Formula	Case	Method	Remark	Quadrupole interaction constant C_Q of the ⁷¹Ga nucleus [MHz]	EFG tensor asymmetry
amorphous InGaZnO$_{4}$ with a low mass density of 4.75 g cm⁻³	Ga atom (neighbours O at 1.82, 1.84 and 1.88 Å; H at 1.73 Å; nearest metal Zn at 2.96 Å; 1.7 Å from the defect) at an O vacancy holding one H (charge +1; as H on metal; the missing O was bonded to 2 Ga and 1 Zn; nearest metals Ga at 1.7 Å, Ga at 1.9 Å, Zn at 2.3 Å, Ga at 3.6 Å and In at 3.8 Å)	LAK on r2SCAN geometries	such values missed their lab check; a learned potential made the glass	21.4	0.36
a-InGaO (In:Ga = 1:1)	Ga atom (neighbours O at 1.84, 1.85 and 1.85 Å; H at 1.61 Å; nearest metal Ga at 3.02 Å; 1.61 Å from the defect) at an O vacancy holding two H (charge 0; as two H on metals; the missing O was bonded to 2 In and 1 Ga; nearest metals Ga at 1.9 Å, In at 2.1 Å, In at 2.2 Å, Ga at 3.6 Å and In at 3.7 Å)	LAK on r2SCAN geometries	such values missed their lab check; a learned potential made the glass	12.3	0.46